First-principles data

zirconium nitride fluoride(100) in P21/c
functional: r2SCAN meta-GGA
surface formation energy: 0.82 J/m^2

MnAl3(211) in P42/mnm
functional: r2SCAN meta-GGA
surface formation energy: 1.56 J/m^2

Cu2MnSiSe4(010) in Pmn21
functional: r2SCAN meta-GGA
surface formation energy: 0.20 J/m^2

C4S2F12 in P21/c, (10-4) surface
functional: r²SCAN+D4
surface formation energy: 0.11 J/m^2

Ba2SiSe4(001) in P21/m
functional: r²SCAN+rVV10
surface formation energy: 0.47 J/m^2

TlSeS in C2, (001) surface
functional: r²SCAN+rVV10
surface formation energy: 0.28 J/m^2

Mn3N in P6322, (11-21) surface
functional: r²SCAN+rVV10
surface formation energy: 1.88 J/m^2

Ti2MnFe3(11-23) in P63/mmc
functional: r2SCAN meta-GGA
surface formation energy: 2.51 J/m^2